Computed values

At the B3LYP-D4/C-PCM with no outer waters level, [Y(NH₃)(OH)(H₂O)₆]²⁺ dissolved in water (CN 8 dodecahedron, mult. = 1) shows an Y–N(NH3) distance of 2.504 Å, an Y–OH bond length of 2.167 Å, a minimum Y–O(H2O) bond distance of 2.425 Å and an Y–H2O bond length (max) of 2.497 Å. At the ωB97X-D3(BJ) level, the gas-phase ligand exchange MoI4 + Al(CH3)3 → Mo(CH3)I3 + Al(CH3)2I shows a Mo–I interatomic distance for the bond that reacts in the first reactant of 2.53 Å, a Mayer bond order of the first reactant's reacting molybdenum–iodine bond of 1.28, a Hirshfeld partial charge on the Mo atom of the first reactant of 0.34 e, a length of the reacting Al–C bond in the second reactant of 1.96 Å, a BO_Mayer(Al–C) of the reacting bond in reactant 2 of 1.05 and a Hirshfeld charge on Al in the second reactant of 0.59 e.